Computed values

DFT (r2SCAN) run on ordered Sn0.4Si0.6 (Cm, No. 8), +1% (001) biaxial strain finished: length of lattice vector a = 13.86 Å, b = 4.183 Å, c-axis length = 10.22 Å, density = 4.149 g/cm3, mean nearest-neighbour (NN) spacing = 2.494 Å, minimum first-shell distance around Si = 2.389 Å
DFT-PBE run on ordered Ge0.25Si0.75O2 (C2, No. 5) finished: length of lattice vector a = 7.185 Å, b = 7.177 Å, c-axis length = 7.083 Å, density = 2.590 g/cm3, mean nearest-neighbour (NN) spacing = 1.650 Å, angle between the a and c axes of the conventional cell = 90.30 deg
DFT-PBEsol run on Mn3Ni3AsP2 (P-6, No. 174), +1.2% (0001) biaxial strain finished: length of lattice vector a = 5.954 Å, c-axis length = 3.380 Å, density = 7.644 g/cm3, mean nearest-neighbour (NN) spacing = 2.290 Å, minimum first-shell distance around As = 2.280 Å, d_max from As to its first coordination shell = 2.280 Å
DFT-PBE run on Nb3IrNi2 (Pmma, No. 51) finished: length of lattice vector a = 13.41 Å, b = 2.824 Å, c-axis length = 4.785 Å
DFT-PBE run on Fe2PtNi5 (Pmmm), -1% biaxial strain in the (001) plane finished: length of lattice vector a = 3.586 Å, b = 3.586 Å, c-axis length = 7.279 Å, density = 10.65 g/cm3, mean nearest-neighbour (NN) spacing = 2.511 Å, minimum first-shell distance around Ni = 2.499 Å
DFT-PBEsol run on NaLaSn2O6 (I-42m, No. 121) finished: length of lattice vector a = 5.603 Å, c-axis length = 8.202 Å, density = 6.390 g/cm3, mean nearest-neighbour (NN) spacing = 2.143 Å
DFT-PBEsol run on galena (PbS) (Fm-3m, No. 225), initially in the B1 phase finished: length of lattice vector a = 5.903 Å, density = 7.725 g/cm3, mean nearest-neighbour (NN) spacing = 2.952 Å, min. NN distance for Pb = 2.952 Å; vs expt.: a = 5.936 Å (cubic, 299 K), density = 7.6 g/cm³ (galena)
DFT-PBE run on ordered Ga0.5Al0.5Sb (Cm, No. 8), +1% (001) biaxial strain finished: length of lattice vector a = 6.352 Å, b = 5.640 Å, c-axis length = 6.238 Å, density = 5.846 g/cm3, mean nearest-neighbour (NN) spacing = 2.841 Å, minimum first-shell distance around Al = 2.823 Å
DFT (LDA) run on CdSn3S2Se2 (R-3m, No. 166), +0.5% (0001) biaxial strain finished: length of lattice vector a = 4.067 Å, c-axis length = 39.07 Å, density = 6.147 g/cm3, mean nearest-neighbour (NN) spacing = 2.835 Å, minimum first-shell distance around Sn = 2.851 Å, d_max from Sn to its first coordination shell = 2.929 Å
DFT-PBEsol run on ordered In0.25Al0.75N (P3m1, No. 156), under an applied pressure of 2 GPa finished: length of lattice vector a = 3.195 Å, c-axis length = 10.42 Å, density = 4.537 g/cm3, mean nearest-neighbour (NN) spacing = 1.908 Å, minimum first-shell distance around N = 1.867 Å, d_max from N to its first coordination shell = 2.175 Å
DFT-PBEsol run on ordered Mg0.5Zn0.5Te (P3m1, No. 156), -1.6% (0001) biaxial strain finished: length of lattice vector a = 4.330 Å, c-axis length = 7.383 Å, density = 4.777 g/cm3, mean nearest-neighbour (NN) spacing = 2.657 Å, minimum first-shell distance around Te = 2.628 Å, d_max from Te to its first coordination shell = 2.794 Å
PBE+D3(BJ) run on BiSb3SeTe5 (Cm), +1.6% biaxial strain in the (010) plane finished: length of lattice vector a = 20.26 Å, b = 4.220 Å, c-axis length = 7.502 Å, density = 6.738 g/cm3, mean nearest-neighbour (NN) spacing = 2.984 Å, minimum first-shell distance around Sb = 2.836 Å
DFT (r2SCAN) run on BaPbZr2O6 (Amm2, No. 38), under an applied pressure of 6 GPa finished: length of lattice vector a = 8.264 Å, b = 5.850 Å, c-axis length = 5.897 Å, density = 7.257 g/cm3, mean nearest-neighbour (NN) spacing = 2.155 Å, volumetric change = -3.623 %
DFT-PBE run on VNb3N4 (R-3m, No. 166), under an applied pressure of 16 GPa finished: length of lattice vector a = 3.028 Å, c-axis length = 29.68 Å, density = 8.153 g/cm3, mean nearest-neighbour (NN) spacing = 2.129 Å, minimum first-shell distance around V = 2.069 Å, d_max from V to its first coordination shell = 2.069 Å
DFT-PBEsol run on ordered Ga0.875Al0.125N (P3m1, No. 156) finished: length of lattice vector a = 3.173 Å, c-axis length = 20.65 Å, density = 5.786 g/cm3, mean nearest-neighbour (NN) spacing = 1.934 Å, minimum first-shell distance around Al = 1.895 Å, d_max from Al to its first coordination shell = 1.919 Å
PBE+D3(BJ) run on WTiS2Te2 (P-6m2), at 6 GPa finished: length of lattice vector a = 3.186 Å, c-axis length = 12.85 Å, density = 8.102 g/cm3, mean nearest-neighbour (NN) spacing = 2.577 Å, average of the 6 shortest interatomic distances from the Ti site = 2.747 Å
DFT-PBE run on Li2TaNbO6 (C2/c, No. 15) finished: length of lattice vector a = 5.099 Å, b = 9.721 Å, c-axis length = 10.29 Å, density = 5.086 g/cm3, mean nearest-neighbour (NN) spacing = 1.983 Å, angle between the a and c axes of the conventional cell = 100.6 deg
DFT-PBEsol run on PtPd2NiSi4 (Pm, No. 6) finished: length of lattice vector a = 5.454 Å, b = 3.473 Å, c-axis length = 5.906 Å, density = 8.595 g/cm3, mean nearest-neighbour (NN) spacing = 2.374 Å, angle between the a and c axes of the conventional cell = 90.25 deg
DFT-PBEsol run on hcp Tc finished: length of lattice vector a = 2.723 Å, c-axis length = 4.351 Å, density = 11.64 g/cm3, mean nearest-neighbour (NN) spacing = 2.684 Å, minimum first-shell distance around Tc = 2.684 Å, d_max from Tc to its first coordination shell = 2.723 Å; vs expt.: a = 2.735, c = 4.391 Å (hexagonal), density = 11.487 g/cm³ (293 K, x-ray data)
PBE+U run on V2Al4O9 (Pbam) finished: length of lattice vector a = 7.535 Å, b = 8.034 Å, c-axis length = 5.799 Å
DFT-PBEsol run on IrCoSi2 (P21, No. 4), uniaxially strained by +1% along [100] finished: length of lattice vector a = 4.607 Å, b = 4.581 Å, c-axis length = 4.558 Å, density = 10.61 g/cm3, mean nearest-neighbour (NN) spacing = 2.361 Å, minimum first-shell distance around Co = 2.326 Å
DFT (r2SCAN) run on HfNb2N3 (P2/m, No. 10), under an applied pressure of 10 GPa finished: length of lattice vector a = 5.422 Å, b = 3.107 Å, c-axis length = 7.601 Å, density = 10.54 g/cm3, mean nearest-neighbour (NN) spacing = 2.180 Å, minimum first-shell distance around Hf = 2.169 Å
DFT (r2SCAN) run on MoRu9 (P-6m2, No. 187), -1% (0001) biaxial strain finished: length of lattice vector a = 2.688 Å, c-axis length = 21.58 Å, density = 12.36 g/cm3, mean nearest-neighbour (NN) spacing = 2.643 Å, minimum first-shell distance around Ru = 2.631 Å, d_max from Ru to its first coordination shell = 2.730 Å
DFT-PBE run on Pb3ZrTi2O9 (Cmm2), at 5 GPa finished: length of lattice vector a = 5.597 Å, c-axis length = 4.221 Å, density = 7.975 g/cm3, mean nearest-neighbour (NN) spacing = 2.025 Å, d_max from Zr to its first coordination shell = 2.086 Å
DFT-PBEsol run on Sn8STe7 (Pmmm), -2% biaxial strain in the (100) plane finished: length of lattice vector a = 4.449 Å, b = 8.585 Å, c-axis length = 12.20 Å, density = 6.683 g/cm3, mean nearest-neighbour (NN) spacing = 3.009 Å, minimum first-shell distance around Sn = 2.880 Å
DFT-PBEsol run on ordered Ni2Ge0.5Si0.5 (P-6m2, No. 187) finished: length of lattice vector a = 3.922 Å, c-axis length = 4.969 Å, density = 8.414 g/cm3, mean nearest-neighbour (NN) spacing = 2.324 Å
DFT-PBEsol run on ScTaH2 (Pmmm, No. 47), -0.75% (001) biaxial strain finished: length of lattice vector a = 2.998 Å, b = 3.001 Å, c-axis length = 4.919 Å, density = 8.552 g/cm3, mean nearest-neighbour (NN) spacing = 1.919 Å, minimum first-shell distance around Ta = 1.898 Å
DFT-PBEsol run on HgZn3S2Te2 (P3m1, No. 156), -1% (0001) biaxial strain finished: length of lattice vector a = 4.091 Å, c-axis length = 27.32 Å, density = 6.005 g/cm3, mean nearest-neighbour (NN) spacing = 2.444 Å, minimum first-shell distance around Te = 2.571 Å, d_max from Te to its first coordination shell = 2.777 Å
DFT-PBE run on Sr2CrVO6 (Fm-3m, No. 225) finished: length of lattice vector a = 7.729 Å, density = 5.383 g/cm3, mean nearest-neighbour (NN) spacing = 2.076 Å
DFT-PBE run on TaIrSi2 (Pmn21, No. 31), -1.5% (001) biaxial strain finished: length of lattice vector a = 4.064 Å, b = 5.518 Å, c-axis length = 5.103 Å, density = 12.46 g/cm3, mean nearest-neighbour (NN) spacing = 2.532 Å, minimum first-shell distance around Si = 2.492 Å
DFT-PBEsol run on Co3Pt3PdZn (P4mm) finished: length of lattice vector a = 2.691 Å, c-axis length = 14.50 Å, density = 14.77 g/cm3, mean nearest-neighbour (NN) spacing = 2.614 Å
PBE+D3(BJ) run on MoVS2Se2 (P-6m2, No. 187), +1.2% (0001) biaxial strain finished: length of lattice vector a = 3.245 Å, c-axis length = 12.20 Å, density = 5.506 g/cm3, mean nearest-neighbour (NN) spacing = 2.446 Å, minimum first-shell distance around V = 2.470 Å, d_max from V to its first coordination shell = 2.470 Å